Task: estimate the transition-state theory on r²SCAN+rVV10 result for the reaction Ru(acac)2(CO)2 → Ru(acac)(CO)2* + acac* (Ru(acac)2(CO)2 = bis(acetylacetonato)dicarbonylruthenium) at a full inhibitor layer of aniline (bound by aniline → C6H6N* + ½ H2; 5.4 per nm²), less one molecule per cell, on bare copper(111) (cell footprint 1.48 nm², gas pressure set to 10 Pa) (remark: not checked against measurements; a higher saddle may lie on the way; a surface atom is drawn up, over an unknown barrier; an unconfirmed saddle; the inhibitors move aside, over an unknown barrier; with estimated vibrations).
Answer: lg(A/s⁻¹) for the forward reaction of the adsorbed reactant, T = 250 °C 12.8 and log10[k(250 °C)/s⁻¹] for the adsorbed precursor state reacting -11.4

Q: What does HSE06-D3(BJ)//r²SCAN+rVV10 give for the reaction O-H* + Hf(MeCp)2Me2 → O-Hf(MeCp)2Me* + CH4 (Hf(MeCp)2Me2 = dimethylbis(methylcyclopentadienyl)hafnium) at a full inhibitor layer of acetylacetone (enol) (bound by Hacac + OH* → C5H7O2* + H2O; 3.3 per nm²) on a-HfO2 slab with 6.7 surface OH per nm² (1.19 nm² supercell) (remark: not checked against measurements; from a constrained structure, not a true saddle; one patch of a glass that a learned potential made)?
A: The TS energy relative to separated reactants is 3.00 eV, the reaction barrier from the adsorbed state is 3.78 eV and the increase in TS energy caused by the inhibitor, relative to the uninhibited surface, each at its best site is 3.63 eV.

Q: What does rev-vdW-DF2//r²SCAN+rVV10 give for the reaction Ru(EtCp)2 → C14H17Ru* + H* (by C-H scission, on the surface's metal atoms; Ru(EtCp)2 = bis(ethylcyclopentadienyl)ruthenium) at a full inhibitor layer of (dimethylamino)trimethylsilane (bound by SiMe3(NMe2) → SiC3H9* + C2H6N*; 1.1 per nm²) on Ru(0001), with a quarter layer of O in hcp hollows (2×2) (1.76 nm² cell) (remark: not checked against measurements; the inhibitors move aside, over an unknown barrier)?
A: The TS energy relative to separated reactants is 0.44 eV, the reaction barrier from the adsorbed state is 1.27 eV, the increase in TS energy caused by the inhibitor, relative to the uninhibited surface, each at its best site is 1.25 eV and the ΔEr for forming the adsorbed products from the non-interacting reactants is -0.42 eV.

Q: What does HSE06-D3(BJ)//r²SCAN+rVV10 give for the reaction WCl4* + H2 → WHCl3* + HCl on amorphous SiO2 with 4.1 OH per square nanometre, following O-H* + WCl5 → O-WCl4* + HCl (1.45 nm² supercell) (remark: not checked against measurements; one patch of a glass that a learned potential made; the precursor's own reaction is doubtful; the saddle may be that of another motion; the slab has a lower form)?
A: The reaction barrier from the adsorbed state is 0.99 eV and the TS energy relative to separated reactants is 0.90 eV.

Task: estimate the r²SCAN+rVV10 result for the reaction Mo(CO)6 → Mo(CO)5* + CO* at a full inhibitor layer of benzenethiol (bound by PhSH → C6H5S* + ½ H2; 2.8 per nm²), less one molecule per cell, on bare TiN(100) slab (1.78 nm² supercell) (remark: the inhibitors move aside, over an unknown barrier).
Answer: net Bader charge of the reacting Ti atom at the TS 1.85 e, net Bader charge of the reacting Mo atom at the TS 1.47 e and net Bader charge of the reacting C atom at the TS 0.63 e

Q: What does r²SCAN+rVV10 give for the reaction Ta(NMe2)5 → Ta(NMe2)4* + NMe2* (Ta(NMe2)5 = pentakis(dimethylamido)tantalum) at a full inhibitor layer of aniline (bound by aniline → C6H6N* + ½ H2; 2.7 per nm²) on bare tungsten(110) (1.48 nm² supercell)?
A: The net Bader charge of the reacting W atom at the TS is 0.30 e, the net Bader charge of the reacting Ta atom at the TS is 2.50 e and the net Bader charge of the reacting N atom at the TS is -1.16 e.